Simulation summary

Si2Te (Cmcm, #63), at 2 gigapascals / rVV10 / lowest optical-branch frequency at the BZ center (negative for an imaginary mode) 32.43 cm-1
ScAgCd2 (Fm-3m, #225), (111) plane strained biaxially by -0.8% / PBEsol / near-Fermi-level density of states (DOS, window half-width ≈ 0.2 eV) 0.426 states/eV per atom / mean Fermi speed 5.718 10⁵ m/s / energy relative to the unstrained structure 1.440 meV per atom / average in-plane stress (tensile positive) -1.563 GPa